According to r2SCAN+rVV10, C$_7$H$_5$NO$_5$Sr (space group P$\bar{1}$) has an O–H nearest-neighbor distance of 0.97 Å, a C–H nearest-neighbor distance of 1.08 Å, a C–O nearest-neighbor distance of 1.25 Å, a C–N nearest-neighbor distance of 1.33 Å, a NN C–C separation of 1.38 Å and a Sr–O nearest-neighbor distance of 2.47 Å. At the DFT-r2SCAN level, O6 Pt1 Sr2 Zn1 (space group R$\bar{3}$) shows a Pt–O nearest-neighbor distance of 1.95 Å, a Zn–O nearest-neighbor distance of 2.05 Å and a Sr–O nearest-neighbor distance of 2.52 Å. At the DFT-r2SCAN level, Ir8 Nb1 (space group I4/mmm) shows a NN Ir–Ir separation of 2.71 Å and a Nb–Ir nearest-neighbor distance of 2.72 Å. According to r2SCAN+rVV10, Cl4 Tl2 Zn1 (space group P2$_1$/m) has a Zn–Cl nearest-neighbor distance of 2.24 Å and a Tl–Cl nearest-neighbor distance of 3.12 Å.